Be1 C1 O3 (P4122, tetragonal) | r²SCAN | cell volume per atom: 10.1 A^3/atom